Simulation summary

r2SCAN with semicore states gives a Zn atom (bonded to 4 O at 1.89 to 2.15 Å) in a-InGaZnO4 model prepared by cooling at 270 K/ps (pristine, quenched model 6) (remark: such values missed their lab check; a learned potential made the glass) a quadrupole coupling C_Q of ⁶⁷Zn of -30.5 MHz.
ωB97M-V//r2SCAN+rVV10 predicts that the etch step (*N)2SiF2 + NH3(g) → (*N)SiF2(NH2) + *NH (NH3 breaking the Si-N back bond; once the site has reacted with 1 HF; the site also has a dative bond to *NH2) on β-Si3N4(0001) passivated by 6.0 NH2 and 6.0 NH per nm² (periodic surface cell, 1.50 nm² in area) (remark: r2SCAN+rVV10 missed its lab check on barriers; other bonds change too) has a reverse barrier of 1.80 eV.
r2SCAN-D4//ωB97X-D3(BJ) predicts that the gas-phase dissociative electron attachment e⁻ + NiCl2(py) → NiCl(py) + Cl⁻ (py: pyridine) (remark: not checked against measurements) has a thermochemical threshold energy at 0 K of -0.03 eV.
HSE06 hybrid DFT predicts that Fe on Si's site in Si2N2O [Cmc21] (charge -1, spin 5/2, about C1 symmetry, nucleus: Fe with 1 O at 1.82 Å and 3 N at 1.89 to 1.91 Å, part of the defect and with the most spin) (remark: transition-metal guests' couplings missed their lab check; the orbital term is left out, and may be large) has an isotropic ⁵⁷Fe hyperfine coupling a of -16.4 MHz and an axial ⁵⁷Fe hyperfine coupling b (A∥ = a + 2b) of -0.15 MHz.
HSE06 hybrid DFT gives H_i defect in amorphous In-Ga-Zn oxide, cation ratio In:Ga:Zn = 1:2:1 (remark: a learned potential made the glass; not checked against measurements; the RPA puts such levels lower in energy; some of its traps are shallow in r2SCAN, and may ionise in a larger cell) a standard deviation over sites of the transition level (+1/-1) of 0.25 eV and a standard deviation over sites of the transition level (+1/-1, after any downhill hop at each charge) of 0.25 eV.
r2SCAN meta-GGA gives a Ga atom (bonded to 4 O; 3.29 Å from the defect) at an O vacancy holding one H (charge +1; as H on metal; the missing O was bonded to 3 In and 1 Zn; nearest metals In at 2.1 Å, In at 2.3 Å, Zn at 2.3 Å, In at 2.4 Å and Zn at 3.2 Å) in amorphous In-Ga-Zn oxide (In:Ga:Zn = 4:2:3) (remark: not checked against measurements; a learned potential made the glass; without the cell's charged background, about 0.2 eV higher per unit of positive charge; with the core hole its sign may differ) an initial-state Ga 1s binding-energy shift (relative to its element's mean in the defect-free film) of 0.06 eV and an initial-state Ga 1s binding-energy shift (relative to the same atom without the defect) of 0.06 eV.
RPBE ΔSCF on r2SCAN+rVV10 geometries predicts that an N atom (bonded to 2 C and Hf, and to Ti of the surface; N-C 1.46 to 1.47 Å, N-Hf 2.29 Å, N-surface Ti 2.28 Å; one of 2 alike) of intact adsorbed HfCp(NMe2)3 on clean TiN(100) (surface concentration Γ = 0.86 nm⁻²) (remark: its lab check passed, but had no case like this; the hole is probably overscreened in this small cell) has a core-level N 1s binding energy (from the Fermi level, calibrated to one measured line) of 399.10 eV and a core-level N 1s binding-energy shift (relative to the substrate's own line) of 1.88 eV.
harmonic transition-state theory on RPBE//rev-vdW-DF2 gives H loss from cyclo[CH2CHCHCH2CHCHCHCH]* to the surface, giving cyclo[CH2CHCHCHCHCHCHCH]* + H*, on Cu(111) (remark: the reactant is unbound in this method, so this means little) a log10 of the forward rate constant in s⁻¹ (200 °C) of 8.5, a log10 of the forward rate constant in s⁻¹ (300 °C) of 9.4 and a log10 of the forward rate constant in s⁻¹ (400 °C) of 10.1.
transition-state theory on HSE06-D3(BJ)//r2SCAN+rVV10 gives the reaction O-H* + HfCpCl3 → O-Hf(C5H5)Cl2* + HCl (HfCpCl3 = trichloro(cyclopentadienyl)hafnium) at a full inhibitor layer of bis(dimethylamino)dimethylsilane (bound by SiMe2(NMe2)2 + H* → SiC4H12N* + C2H7N; 2.1 per nm²) on amorphous SiO2 with 4.1 OH per nm² (1.45 nm² cell, gas at 10 Pa) (remark: not checked against measurements; one patch of a glass that a learned potential made; the slab has a lower form; with estimated vibrations) a log10 of the net rate per site in s⁻¹, ignoring competing reactions (150 °C) of -6.4, a log10 of the net rate per site in s⁻¹, ignoring competing reactions (250 °C) of -5.7 and a log10 of the net rate per site in s⁻¹, ignoring competing reactions (350 °C) of -5.2.
r2SCAN on r2SCAN+rVV10 geometries predicts that one Kr atom in sp²-bonded a-BN (remark: not checked against measurements; the glass is a bond-switching model) has a barrier to permeation (highest point of the easiest path through the glass, relative to the free gas, median over 5 cells) of 5.07 eV and a barrier to diffusion (highest point of the easiest path through the glass, relative to the lowest site, median over 5 cells) of 4.99 eV.
r2SCAN-D4/SMD//B3LYP-D4 gives the aqueous oxidation of the Si-Si bond of Si(GeH3)(SiH3)(OH)-SiH3 (a cluster model of SiGe) by H2O2 (3 further explicit waters, etchant at 1 mol/L, multistep oxidation) (remark: this method missed its lab check) a Gibbs energy barrier at 25 °C (largest rise from the reactants or any minimum reached first) of 61.6 kJ/mol and a log10 of the Eyring rate per bond in s⁻¹ (25 °C, 1 mol/L of etchant) of 2.0.
r2SCAN meta-GGA gives F on O's site next to a vacancy of In in bixbyite In2O3 [Ia-3] (charge -2, on the In site with 6 O at 2.18 Å, atom: F with 3 In at 2.15 to 2.35 Å and 2 O at 2.71 Å, part of the defect) a Bader charge of F (ground state) of -0.79 e.
harmonic transition-state theory on rev-vdW-DF2 predicts that PO* dissociation to O* and P* on the Ru(0001) surface (remark: this method missed its lab check on barriers) has a log10 of the forward rate constant in s⁻¹ (200 °C) of 4.8, a log10 of the forward rate constant in s⁻¹ (300 °C) of 6.2, a log10 of the forward rate constant in s⁻¹ (400 °C) of 7.1 and a log10 of the backward rate constant in s⁻¹ (300 °C, per site at unit coverages) of -0.4.
a collision-limit estimate on ωB97M-V//PBE0-D3(BJ) gives the gas-phase reaction Co(C5Me5)2 → Co(C5Me5) + C5Me5 (remark: not checked against measurements; a ground state's spin is unsure) a log10 of an upper bound on the high-pressure rate constant in s⁻¹ (200 °C) of -20.7, a log10 of an upper bound on the high-pressure rate constant in s⁻¹ (300 °C) of -13.4 and a log10 of an upper bound on the high-pressure rate constant in s⁻¹ (400 °C) of -8.3.
r2SCAN meta-GGA gives wurtzite Al0.67Sc0.33N alloyed with Zn and Si at 2.08% and 2.08% of the cation sites, respectively (σ = 0, single SQS configuration, Al30Sc16SiZnN48) (remark: the same calculation in r2SCAN+rVV10 missed its lab check) an optical permittivity perpendicular to c of 4.98 and an optical permittivity along c of 5.24.
PBEsol on HSE06 geometries predicts that interstitial O in monoclinic hafnium oxide [P21/c] (charge -1, spin 1/2, about C1 symmetry, nucleus: Hf with 7 O at 2.05 to 2.25 Å, 3.17 Å from the atom with the most spin) (remark: this charge is never the stable one) has a net spin on the atom (in its Voronoi cell) of -0.003 electrons.
HSE06 on r2SCAN geometries predicts that an O atom (bonded to 1 In, 1 Ga and 2 Zn at 1.88 to 2.35 Å) in a-InGaZnO (In:Ga:Zn = 3:1:2) (pristine, quenched model 7) (remark: such values missed their lab check; a learned potential made the glass) has a quadrupole coupling C_Q of ¹⁷O of 3.28 MHz.
ωB97M-V//r2SCAN+rVV10 predicts that the reaction Al* + F* + HBr(g) → AlBr* + HF(g) at a top Al atom (originally bonded to 5 F) on α-AlF3(01-12), 5c site (periodic surface cell, 1.92 nm² in area) (remark: not checked against measurements; a state may be metastable) has a reaction energy of the ligand's uptake of 0.99 eV.
ωB97M-V//PBE0-D3(BJ) predicts that the gas-phase reaction La(nacnac)3 → La(nacnac)2 + nacnac (nacnac: N,N'-dimethyl-2,4-pentanediiminato) (remark: not checked against measurements; the functionals disagree widely) has a bond dissociation enthalpy at 298 K of 465.4 kJ/mol, a Gibbs energy of reaction at 298 K and 1 bar of 400 kJ/mol, a Gibbs energy of reaction at 500 K and 1 bar of 354 kJ/mol and a Gibbs energy of reaction at 700 K and 1 bar of 309 kJ/mol.
LAK on r2SCAN geometries predicts that silicon-doped GaAs (F-43m) with a dopant concentration of 6.9×10²⁰ atoms/cm³ (3.12% of the gallium replaced) (neutral dopants in a periodic supercell, undoped r2SCAN lattice parameters, without SOC) (remark: not checked against measurements) has a number of free electrons per dopant of 1.
rev-vdW-DF2 gives cubic AlPd(210) surface [P213] (outer planes as cut: Al/Pd/AlPd/AlPd at depths of 0.0/0.1/0.3/1.8 Å) (remark: not checked against measurements) a work function of 4.43 eV.
r2SCAN+rVV10 gives the reaction SiH3(g) + Cl* → SiH3Cl(g) (abstraction by a radical) at a surface Si atom on Cl-terminated Si(001)-(2×1) (slab model with a 2.36 nm² lateral cell) (remark: this method missed its lab check on barriers; a barrierless path may exist) an activation barrier (from the adsorbed state) of 0.12 eV, a transition-state energy (relative to the separated reactants) of -0.01 eV, a reverse barrier (from the adsorbed products) of 0.72 eV and an overall barrier (largest rise from any state to a later one, desorption included) of 0.25 eV.
r2SCAN meta-GGA gives Mg on W's site at the stacking fault on (110) in tetragonal WSi2 (tungsten disilicide) [I4/mmm] (R = 1/4[1-11]) a Bader charge of Mg (on the site nearest the fault plane) of 1.64 e, a distance from Mg to its nearest atom (on the site nearest the fault plane) of 2.589 Å, a Bader charge of Mg (far from the fault) of 1.63 e, a distance from Mg to its nearest atom (far from the fault) of 2.637 Å and a relaxation volume (far from the fault) of 5.1 Å³.
ωB97M(2)//PBE0-D3(BJ) gives the gas-phase reaction B(nPr)3 → BH(nPr)2 + propene (remark: not checked against measurements) a reaction enthalpy at 298 K of 123.6 kJ/mol.
r2SCAN+rVV10//rev-vdW-DF2 predicts that an adlayer of dmap on Ni/Si-terminated NiSi(010) (axes b < a < c) (1.16 nm² cell, dmap: 1-dimethylamino-2-propoxide) (remark: not checked against measurements) has a mean formation energy per adsorbate (0.9 per nm², against CH4(g), H2O(g), NH3(g) and H2(g)) of 2.52 eV, a mean formation energy per adsorbate (1.7 per nm², against CH4(g), H2O(g), NH3(g) and H2(g)) of 2.69 eV, a mean formation energy per adsorbate (2.6 per nm², against CH4(g), H2O(g), NH3(g) and H2(g)) of 2.99 eV, a mean formation energy per adsorbate (3.5 per nm², against CH4(g), H2O(g), NH3(g) and H2(g)) of 3.28 eV and a mean formation energy per adsorbate (4.3 per nm², against CH4(g), H2O(g), NH3(g) and H2(g)) of 3.76 eV.
r2SCAN+rVV10 with PBEsol's Born charges and ε∞ gives the perovskite polymorph of BaZrO3 ((111)-oriented film under +2% biaxial strain, space group R-3c, pseudocubic axes with a ≤ b ≤ c, single domain, 0 K, constant strain) (remark: not checked against measurements) a mean static permittivity of 62.4, a static permittivity normal to the film of 49.9, a static permittivity along a of 62.0, a static permittivity along b of 62.6 and a static permittivity along c of 62.6.
r2SCAN+rVV10 gives the reaction BuPO3H2 → PC4H11O2* + O* (BuPO3H2 = butylphosphonic acid) on clean (110) surface of molybdenum (1.12 nm² of surface per supercell) a Bader charge of the reacting Mo atom at the transition state of 0.12 e, a Bader charge of the reacting P atom at the transition state of 3.12 e and a Bader charge of the reacting O atom at the transition state of -1.43 e.
B2GP-PLYP-D3(BJ)//ωB97X-D3(BJ) gives gaseous Ta(SH)2 (name: bis(sulfanyl)tantalum) (remark: not checked against measurements; a ground state's spin is unsure) an anion vertical detachment energy of 1.58 eV.
r2SCAN meta-GGA gives SiGe (F-43m) with P on 0.926% of the Si sites (2.2×10²⁰ cm⁻³) (ordered alloy, periodic array of neutral dopants, at the undoped r2SCAN lattice, no spin-orbit coupling) (remark: not checked against measurements) a Fermi level above the conduction band edge (undoped host with as many electrons in jellium) of 0.105 eV.
DFT (PBEsol) predicts that tetragonal (P42/nmc) HfO2 with Gd on 6.25% of the cation sites and compensating vacancies on 1.56% of the O sites (clamped to the polar phase's (001) plane at 0% biaxial strain, in its own lowest orientation, one quasi-random Hf30Gd2O63 cell) (remark: not checked against measurements; the tetragonal cell is distorted, and is tetragonal only on average) has a shortest edge of the pseudocubic cell of 5.036 Å, a middle edge of the pseudocubic cell of 5.091 Å and a longest edge of the pseudocubic cell of 5.247 Å.
RPBE//rev-vdW-DF2 predicts that the reaction O2* → 2 O* on Mo/Si-terminated tetragonal MoSi2(110) (remark: it probably has a faster way to split; the saddle is mainly another motion than the bond's breaking) has an activation barrier from the adsorbed reactant of 0.17 eV and an energy of the transition state relative to the gas-phase reactant of -1.92 eV.
PBEsol ΔSCF on r2SCAN+rVV10 geometries predicts that a surface O atom (bonded to 2 Al, and to O of the adsorbate; 3.3 Å below the adsorbate-free surface's top heavy atom) beside adsorbed atomic O on amorphous Al2O3 with a surface OH density of 7.2 nm⁻² (surface concentration Γ = 0.90 nm⁻²) (remark: one small patch, and a learned potential made the glass; the surface is metastable, as it has a lower form; at best metastable, as a reacted form is lower; a bond of the surface opens; less sure, as electrons probably drifted into a level that the hole pulls down) has a core-level O 1s binding energy (from the vacuum level of the adsorbate-free surface, calibrated to one measured line) of 537.96 eV and a core-level O 1s binding-energy shift (relative to the substrate's own line) of 1.91 eV.